Ti5Cr (space group P-1) was studied in OFR2, where its average volume per atom equals 15.9 Å³/atom.